Simulation summary

compound	case	theory	remark	harmonic wavenumber of the guest with the glass held still (highest mode) [cm-1]	harmonic wavenumber of the guest with the glass held still (2nd highest mode) [cm-1]	harmonic wavenumber of the guest with the glass held still (3rd highest mode) [cm-1]	harmonic wavenumber of the guest with the glass held still (4th highest mode) [cm-1]	harmonic wavenumber of the guest with the glass held still (5th highest mode) [cm-1]	harmonic wavenumber of the guest with the glass held still (6th highest mode) [cm-1]
low-density amorphous SiO₂ network	one NH3 molecule, at one cell's bottleneck, in a ring of 9 Si and 9 O atoms, centred 2.26 Å from the nearest atom of the undisturbed glass, closest contact H to O 2.16 Å, at the transition state	r2SCAN+rVV10	the glass is a bond-switching model; a lower path may be missing	3660	3600	3500	1640	1630	1110